Simulation summary

Pd5In3 on Ge(001) | r2SCAN meta-GGA | energy per unit interface area 0.62 J m-2
O-terminated diamond(001) contacted by Ti3Au | r2SCAN meta-GGA | energy per unit interface area -5.79 J m-2
InAlAs2(001) contacted by VB2 | r2SCAN meta-GGA | energy per unit interface area 1.72 J m-2
c-BN(001) contacted by HfIr3 | r2SCAN meta-GGA | energy per unit interface area 3.93 J m-2
GaN(000-1) contacted by LaZn | r2SCAN meta-GGA | energy per unit interface area -0.24 J m-2
TaNi3 on AlGaAs2(001) | r2SCAN meta-GGA | energy per unit interface area 1.20 J m-2
La on CdZnTe2(110) | r2SCAN meta-GGA | energy per unit interface area -3.42 J m-2
Si(110) contacted by Nb6C5 | r2SCAN meta-GGA | energy per unit interface area 0.89 J m-2
InP(001) contacted by NiSi2 | r2SCAN meta-GGA | energy per unit interface area 0.99 J m-2
Ag on BP(110) | r2SCAN meta-GGA | energy per unit interface area 1.88 J m-2
Si(001) contacted by TiSi2, with Sc segregated at the interface | r2SCAN meta-GGA | energy per unit interface area 1.19 J m-2
AuCu on Si(001) | r2SCAN meta-GGA | energy per unit interface area 0.69 J m-2
RhSi on GaP(001) | r2SCAN meta-GGA | energy per unit interface area 1.47 J m-2
Sc5Sn3 on AlAs(110) | r2SCAN meta-GGA | energy per unit interface area -0.28 J m-2
RhSn2 on β-Ga2O3(100) | r2SCAN meta-GGA | energy per unit interface area 1.39 J m-2
Ge(110) contacted by NbS | r2SCAN meta-GGA | energy per unit interface area 0.38 J m-2